formula  system  theory  remark  log10(k/s⁻¹) from the adsorbed state at 300 °C  log10(k/s⁻¹) from the adsorbed state at 400 °C
silanol-terminated SiO$_{2}$(101) in the α-cristobalite structure, α$_{OH}$ = 4.9 OH/nm² (single silanols only)  reaction O-Ni(iPr-amd)* + N2H4 → O-Ni(NHNH2)* + HiPr-amd (co-reactant's ligand exchange; following O-H* + Ni(iPr-amd)2 → O-Ni(iPr-amd)* + HiPr-amd; the grafted Ni is bonded to one O and one OH of the surface; iPr-amd = N,N'-diisopropylacetamidinato), 1.63 nm² cell  transition-state theory on HSE06-D3(BJ)//r2SCAN+rVV10  r2SCAN+rVV10 missed its lab check on barriers; a higher saddle may lie on the way; a spin crossing wasn't calculated; the products lie above the transition state; the reference surface isn't in its lowest form; the reference surface relaxed to a lower form; the surface rearranged as it relaxed  5.7  6.8